First-principles data

Q: What does rev-vdW-DF2 give for an ordered monolayer of the amine C6H7N (R-NH2 → RNH2*, R = phenyl) on clean Cu(111) (3.64 molecules per nm², 1 per cell) (remark: this kind of calculation missed its lab check; such tilts were far too large)?
A: The tilt angle of the tails relative to the surface normal is 43 deg.

Q: What does r²SCAN+rVV10//rev-vdW-DF2 give for HMe-amd adsorbed on Sc/Si-terminated ScSi(010) (axes c < a < b) (HMe-amd: N,N'-dimethylacetamidine) (remark: the same calculation in rev-vdW-DF2 missed its lab check; the program warned about an electronic state)?
A: The adsorption energy ΔE_ads (exothermic negative) is -1.73 eV and the E_f [CH₄(g)/NH₃(g)/H₂(g) reference] is 3.41 eV.

Q: What does ωB97M-V/SMD//B3LYP-D4 give for the aqueous cleavage of the B-O bond of B(OH)2-OPO(OH)2 (a cluster model of borophosphosilicate glass) by F⁻ (3 further explicit waters, etchant at 1 mol/L, associative path) (remark: this method missed its lab check)?
A: The Δ‡G at 25 °C (greatest increase from the reactants or any preceding local minimum) is 32.8 kJ/mol and the log10 of the pseudo-first-order Eyring rate constant per bond in s⁻¹ at 25 °C and 1 mol/L etchant is 7.1.

Task: estimate the a collision-limit estimate on PBE0-D3(BJ) result for the gas-phase reaction GaMe(NMe2)2 → GaMe(NMe2) + NMe2 (remark: not checked against measurements).
Answer: log₁₀ of the upper-bound high-pressure-limit rate coefficient in s⁻¹ at 200 °C -13.3, log₁₀ of the upper-bound high-pressure-limit rate coefficient in s⁻¹ at 300 °C -7.5 and log₁₀ of the upper-bound high-pressure-limit rate coefficient in s⁻¹ at 400 °C -3.5

Q: What does r2SCAN meta-GGA give for Pca2₁ HfO₂ with La on 6.25% and Nb on 6.25% of the cation sites (stress-free, one quasi-random Hf28La2Nb2O64 cell, uniform polarization reversal through the tetragonal structure) (remark: the same calculation in r2SCAN+rVV10 missed its lab check; the tetragonal structure is distorted; real films switch at far lower fields)?
A: The homogeneous-switching coercive field from the path's steepest slope, forward is 14.1 MV/cm and the intrinsic coercive field from the maximum slope of the switching path, backward is 14.3 MV/cm.

Q: What does r2SCAN meta-GGA give for an H atom (neighbours Ga at 1.54 Å (which has 3 O); nearest O at 2.31 and 2.63 Å) at an O vacancy holding one H (charge -1; as H on metal; the missing O was bonded to 1 In and 2 Ga; nearest metals Ga at 1.5 Å, In at 1.6 Å, Ga at 2.3 Å, Ga at 3.3 Å and Zn at 3.6 Å) in amorphous In-Ga-Zn-O (In:Ga:Zn = 1:4:1) (remark: such values missed their lab check, which had only other elements; a learned potential made the glass; metals trap two of the electrons, and in HSE06 such forms are almost never as stable as charge +1)?
A: The NQCC C_Q for ²H is 0.079 MHz and the asymmetry parameter of the nuclear quadrupole interaction is 0.09.

Q: What does harmonic transition-state theory on rev-vdW-DF2 give for the reaction Ti(N(CH3)2)Cp(NH)* → Ti(N(CH3)2)CpN* + H* on N/Ti-terminated TiN(100) (remark: this method missed its lab check on barriers)?
A: The decadic logarithm of the forward rate coefficient in s⁻¹ at 200 °C is -2.3, the decadic logarithm of the forward rate coefficient in s⁻¹ at 300 °C is 0.3, the decadic logarithm of the forward rate coefficient in s⁻¹ at 400 °C is 2.2 and the common logarithm of the rate constant of the back reaction in s⁻¹ per site, at 300 °C and unit coverages is 7.9.

Task: estimate the r²SCAN + Landauer transport result for asymmetric high-angle grain boundary in bcc Mo, Σ33 (2̄ 1̄3 5)/(3̄ 3̄ 2), 33.6°, with interstitial C impurity (site ranked 1 of 76 from the most stable by a learned potential, 0.72 solute atoms per nm²) (remark: this method missed its lab check on pure metals' clean boundaries).
Answer: increase in resistance-area product over the clean boundary 0.042 fΩ m², specific resistance 0.880 fΩ m², mean probability of electron backscattering into the (2̄ 1̄3 5) grain for incidence from that grain 52.0 %, mean probability of electron backscattering into the (3̄ 3̄ 2) grain for incidence from that grain 51.3 % and G/A (Landauer) 0.5871 ×10¹⁵ S/m²

Q: What does r²SCAN+rVV10 give for Al on the Zr sublattice paired with a missing O atom at the 180° ferroelectric domain wall on (100) in polar orthorhombic (Pca2₁) ZrO₂ (with the tetragonal pattern reversed and the polar layers in register, charge +1, defect at (0, 0, 0) and (0.25, -0.25, 0.25) of the non-polar parent's cell, 3-fold O site, one defect per 51 Å² of wall, wall moving with oxygen crossing the cation plane) (remark: not checked against measurements)?
A: The barrier to domain-wall motion in the defect-free reference, same wall area is 0.077 eV.

Task: estimate the LC-ωPBE-D3(BJ)/SMD//B3LYP-D4 result for Ge–O bond cleavage in Ge(OGeH₃)(OH)₂-OGeH₃ (a cluster model of GeO₂) by HF in aqueous solution (3 further explicit waters, etchant at 1 mol/L, associative path) (remark: this method missed its lab check; the change with temperature is unreliable).
Answer: log10 of the pseudo-first-order Eyring rate constant per bond in s⁻¹ at 80 °C and 1 mol/L etchant 4.3

Q: What does PBEsol on HSE06 geometries give for Fe on Ti's site in anatase TiO2 (I41/amd) (charge -1, spin 5/2, about D2d symmetry, nucleus: Ti with 6 O at 1.90 to 2.00 Å, 3.03 Å from the atom with the most spin, mean of 4 alike)?
A: The N↑ − N↓ in the atom's Voronoi cell is 0.014 electrons.

Q: What does r²SCAN+rVV10 give for a free-standing (001) film of 2 cation layers cut from tetragonal (P42/nmc) ZrO2 (indexed on a 3.6 × 3.6 × 5.2 Å cell, bare) (remark: not checked against measurements)?
A: The effective coordination number in cation layer 1 from the surface, averaged over both faces is 4.3.

Q: What does HSE06 hybrid DFT give for a K substitutional on Ga (K_Ga) in GaAs (remark: a further charge may be stable)?
A: The highest stable defect charge state is 0.00 e and the lowest value of q among the stable charge states is -2 e.

Task: estimate the CCSD(T)//ωB97X-D3(BJ) result for the gas-phase dissociative electron attachment e⁻ + Ru(CO)(N2) → Ru(N2)⁻ + CO (remark: not checked against measurements).
Answer: thermochemical threshold E_th(0 K) 1.11 eV

Q: What does ωB97M-V//ωB97X-D3(BJ) give for the gas-phase dissociation AlMe(NEt2)⁺ → AlMe + NEt2⁺ (rearranged) (remark: not checked against measurements)?
A: The D(0 K) is 1.70 eV.

Task: estimate the PBEsol + harmonic transition-state theory on rescaled r²SCAN geometries and vibrations result for O diffusing interstitially in hexagonal TaN (P6̄m2, #187) (in the fastest direction, along [001]) (remark: not checked against measurements; a lower path may have been missed; most of the impurity would be trapped at vacancies, so a measured diffusivity would be lower).
Answer: log10 diffusivity (m²/s, T = 100 °C) -53.6, log10 diffusivity (m²/s, T = 400 °C) -32.4, log10 diffusivity (m²/s, T = 800 °C) -22.5, diffusion E_a (local Arrhenius slope, 400 °C) 3.54 eV and base-10 logarithm of the Arrhenius prefactor for diffusion in m²/s at 400 °C -5.9

Q: What does r²SCAN+rVV10 give for a 2-atom Mo cluster on α-cristobalite SiO2(101) with 2.4 OSiMe3 and 2.4 OH per nm² (lowest heaped or upright form) (remark: may include a change of the surface itself; an atom lies within the surface)?
A: The shortest Mo-Mo distance in the cluster is 2.00 Å, the shortest bond length to surface H is 2.44 Å, the Q_Bader of the cluster is 0.26 e, the μ_spin(cluster), Hirshfeld is 0.1 μB and the adhesion energy relative to the free cluster frozen in its supported geometry (positive = bound) is 0.93 eV.

Task: estimate the HISS result for one extra H2O molecule (intact or dissociated into two OH groups) in amorphous In-Ga-Zn-O (In:Ga:Zn = 5:1:3) (at a site beside a void where it rests at charge 0 as two hydroxyls, with O bonded to Zn at 2.06 Å, In at 2.23 Å, In at 2.24 Å, and O bonded to Zn at 2.08 Å, In at 2.15 Å, In at 2.51 Å, Fermi level at the conduction band minimum, against water vapour) (remark: a learned potential made the glass; not checked against measurements, and a related check on crystals missed; without dispersion; one site in one model).
Answer: formation energy of the defect in the 0 charge state -0.96 eV

Q: What does HSE06 hybrid DFT give for Se on C's site in C (Fd-3m) (in its lowest form at each charge) (remark: it may have changed its form)?
A: The thermodynamic transition level (+1/0) relative to the valence band maximum, uniaxial stress along [110] giving +1% strain, energetically preferred orientation is 3.568 eV.

Q: What does PBE0-D3(BJ) on r²SCAN+rVV10 geometries give for one He atom in sp²-hybridized amorphous BN (remark: not checked against measurements; the glass is a bond-switching model)?
A: The E_sol (most stable site, vs. free gas, < 0 if bound, median of 5 cells) is -0.05 eV.

Task: estimate the ωB97M-V//PBE0-D3(BJ) result for the gas-phase reaction TiBr(NMe2)3 → TiBr(NMe2)2 + NMe2 (remark: not checked against measurements; unsure, as CCSD(T) disagrees).
Answer: BDE_298 314.7 kJ/mol, reaction Gibbs energy, Δ_rG, at T = 298 K and p = 1 bar 252 kJ/mol, reaction Gibbs energy, Δ_rG, at T = 500 K and p = 1 bar 209 kJ/mol and reaction Gibbs energy, Δ_rG, at T = 700 K and p = 1 bar 167 kJ/mol

Q: What does PBE0-D3(BJ)//ωB97X-D3(BJ) give for gaseous TiF(NH2)⁻ (doublet, anion of: amidofluorotitanium)?
A: The quartet-state electronic energy with respect to the doublet state is 0.20 eV.

Task: estimate the DD-PBE0 on HSE06 geometries result for a N substitutional on O complexed with the H interstitial (N_O–Hᵢ) in baddeleyite-type HfO₂ (charge +1, spin 1/2, on the O site with 3 Hf at a mean 2.08 Å, about C1 symmetry, nucleus: O with 3 Hf at 2.05 to 2.16 Å, 2.5 Å from the atom with the most spin) (remark: this charge is never the stable one).
Answer: ¹⁷O hyperfine coupling (A_xx + A_yy + A_zz)/3 -21.3 MHz, A_dip(¹⁷O) (A∥ = A_iso + 2A_dip) -17.7 MHz and N↑ − N↓ in the atom's Voronoi cell 0.104 electrons

Q: What does rev-vdW-DF2 give for an adlayer of (CH3)3CN on Mo/Si-terminated tetragonal MoSi2(110) (1.61 nm² cell)?
A: The φ (coverage 0.6 nm⁻²) is 4.03 eV, the layer-averaged Bader charge of the adsorbates at a surface density of 0.6 nm⁻² is -1.39 e, the φ (coverage 1.2 nm⁻²) is 3.70 eV, the layer-averaged Bader charge of the adsorbates at a surface density of 1.2 nm⁻² is -1.39 e, the φ (coverage 1.9 nm⁻²) is 3.44 eV and the layer-averaged Bader charge of the adsorbates at a surface density of 1.9 nm⁻² is -1.40 e.

Q: What does GGA-PBEsol give for polar orthorhombic (Pca21) HfO₂ with Sr on 3.12% of the cation sites and compensating vacancies on 1.56% of the O sites ((111) film at -1% biaxial strain, one quasi-random Hf31SrO63 cell) (remark: not checked against measurements)?
A: The unit-cell dimension a is 5.217 Å, the unit-cell dimension along the b axis is 5.005 Å and the lattice parameter c is 5.048 Å.

Task: estimate the ωB97M-V/SMD//B3LYP-D4 result for the aqueous cleavage of the B-O bond of [B(OH)3-OSiH3]⁻ (a cluster model of borosilicate glass) by F⁻ (3 further explicit waters, etchant at 1 mol/L, dissociative path) (remark: this method missed its lab check; the change with temperature is unreliable; continuum solvation is poor at so high a charge).
Answer: Δ‡G at 80 °C (greatest increase from the reactants or any preceding local minimum) 72.7 kJ/mol and log10 of the pseudo-first-order Eyring rate constant per bond in s⁻¹ at 80 °C and 1 mol/L etchant 2.1

Q: What does r²SCAN+rVV10 give for the reaction In(CH3)2* → InCH3* + CH3* (decomposition of an adsorbed fragment; the group's CH3 moves to a surface Si atom that is three or more bonds from its site, and its In atom bonds to a surface Si atom that is two bonds from its site) at the two atoms of one dimer (Si-In(CH3)2 and Si-CH3) on Si(001)-(2×1) with no spectator adsorbates around the reaction site (2.36 nm² cell) (remark: not checked against measurements; the surface rearranged as it relaxed)?
A: The best-site reaction energy to the product, among the sites sampled is -1.80 eV.

Q: What does RPBE ΔSCF on r²SCAN+rVV10 geometries give for a Co atom (bonded to 5 C and Co) of intact adsorbed dicobalt hexacarbonyl tert-butylacetylene on RuAl(110) (clean surface) (coverage 1.00 per nm²) (remark: not checked against measurements; at best metastable, as a reacted form is lower; less sure for a transition metal in a compound)?
A: The core-level Co 2p3/2 binding-energy shift (relative to Co bonded to 5 C and Co in gaseous CCTBA, after adding the adsorbate-free surface's work function) is -2.10 eV.

Q: What does r²SCAN+rVV10 give for the removal of one surface atom as RuF4(g) on initially bare Ru(0001), after adsorbing 23.8 F per nm² (0.76 nm² cell) (remark: not checked against measurements; a rebuilt layer, which a real surface needn't reach; an upper bound)?
A: The lowest-energy removal cost among the sites examined, any ligands taken off the surface is 2.07 eV.

Q: What does PBE0-D3(BJ) give for the gas-phase reaction [NiCl2]2 → 2 NiCl2 (remark: not checked against measurements; a ground state's spin is unsure)?
A: The dissociation enthalpy at 298 K is 131.2 kJ/mol and the ΔS of reaction at T = 298 K and p = 1 bar is 146 J/(mol K).

Task: estimate the HSE06 on r²SCAN geometries result for an In atom (bonded to 6 O; 3.09 Å from the defect) at an O vacancy holding two H (charge +2; as one H on metal and a hydroxyl; the missing O was bonded to 4 In; nearest metals In at 2.1 Å, In at 2.2 Å, In at 2.3 Å, In at 2.6 Å and In at 3.6 Å) in amorphous In-Ga-O with In:Ga = 2:1 (remark: such values missed their lab check, which had only other elements; a learned potential made the glass).
Answer: C_Q (e²qQ/h) of ¹¹⁵In -171 MHz

Task: estimate the PW6B95-D3(BJ) on a saddle from the learned potential OrbMol-v2 result for the gas-phase oxidative addition Ru(cymene) + H2 → RuH2(cymene) (cymene: p-cymene) (remark: not checked against measurements; DFT didn't confirm this saddle).
Answer: transition-state electronic energy relative to the separated reactants (triplet path, step 1 of 2) -15.8 kJ/mol